Calculated properties

crystal & space group & system & method & remark & result \\
\hline
Zr2CS MAX phase & P63/mmc & +2.4% biaxial strain in the (11-20) plane, other dimensions held & PET-OMAD-S (machine-learned potential) & - & E(ε) − E(0) 19.75 meV atom⁻¹; direction-averaged in-plane stress σ_ip (positive for tension) 8.282 GPa \\
lithium tin carbide (Li2Sn2C3) & #160 & (0001) biaxial strain, ε_∥ = +1.6%, ε_⊥ = 0 & PET-OMAD-S (machine-learned potential) & - & E(ε) − E(0) 4.937 meV atom⁻¹; direction-averaged in-plane stress σ_ip (positive for tension) 3.450 GPa \\
Pd2Ni2GeSi & #174 & +3.6% [0001]/[1-100] shear strain & SevenNet-l3i5 (machine-learned potential) & - & E(ε) − E(0) 2.936 meV atom⁻¹; σ_shear 1.972 GPa \\
Ag-In-Sn compound Ag6InSn & #123 & ε_biax = -3% in the (001) plane & MACE-MPA-0 (machine-learned potential) & - & E(ε) − E(0) 7.066 meV atom⁻¹; direction-averaged in-plane stress σ_ip (positive for tension) -2.177 GPa \\
scandium gallium aluminum nitride (Sc2GaAlN4) & #8 & (001) biaxial strain, ε_∥ = -4.5%, ε_⊥ = 0 & GGA-PBE & - & E(ε) − E(0) 76.48 meV atom⁻¹; direction-averaged in-plane stress σ_ip (positive for tension) -28.96 GPa \\
Mg-Al-Ga compound Mg14AlGa & #38 & +3% [100]/[001] shear strain & GGA-PBEsol & doubtful & E(ε) − E(0) 0.730 meV atom⁻¹ \\
t-HfO2 & - & [001] axis strained uniaxially by +1.2% & GGA-PBEsol & - & E(ε) − E(0) 1.348 meV atom⁻¹; longitudinal stress in uniaxial tension (+) or compression (−) 3.628 GPa \\
Cs2IBr & Fm-3m & +0.8% biaxial strain in the (001) plane & GGA-PBE & - & E(ε) − E(0) 0.492 meV atom⁻¹; direction-averaged in-plane stress σ_ip (positive for tension) 0.204 GPa \\
rock-salt NaF & - & ε_biax = +0.75% in the (111) plane & DFT-LDA & - & E(ε) − E(0) 0.379 meV atom⁻¹; direction-averaged in-plane stress σ_ip (positive for tension) 0.709 GPa \\
potassium magnesium scandium nitride (KMgScN2) & #115 & [001] axis strained uniaxially by +0.8% & AM05 & - & E(ε) − E(0) 0.265 meV atom⁻¹; longitudinal stress in uniaxial tension (+) or compression (−) 0.557 GPa \\
TiNbN2 & P-6m2 & +1% uniaxial strain along [0001] & PET-OMAD-S (machine-learned potential) & - & E(ε) − E(0) 1.362 meV atom⁻¹; longitudinal stress in uniaxial tension (+) or compression (−) 4.514 GPa \\
HfSSe & #156 & +6.75% [1-100]/[0001] shear strain & PBE+D3(BJ) & - & E(ε) − E(0) 5.054 meV atom⁻¹; σ_shear 1.085 GPa \\
orthorhombic PbCl2 & - & [100] axis strained uniaxially by -0.8% & SevenNet-l3i5 (machine-learned potential) & - & E(ε) − E(0) 0.122 meV atom⁻¹; longitudinal stress in uniaxial tension (+) or compression (−) -0.171 GPa \\
In2VPO8 & #38 & (001) biaxial strain, ε_∥ = +3.6%, ε_⊥ = 0 & rev-vdW-DF2 & - & E(ε) − E(0) 22.87 meV atom⁻¹; direction-averaged in-plane stress σ_ip (positive for tension) 7.064 GPa \\
Cu5Zn8 & I-43m & +0.5% biaxial strain in the (001) plane & GGA-PBE & - & E(ε) − E(0) 0.282 meV atom⁻¹; direction-averaged in-plane stress σ_ip (positive for tension) 1.014 GPa \\
LaAlO3 & I4/mcm & -3% uniaxial strain along [001] & GGA-PBE & - & E(ε) − E(0) 8.408 meV atom⁻¹; longitudinal stress in uniaxial tension (+) or compression (−) -8.109 GPa \\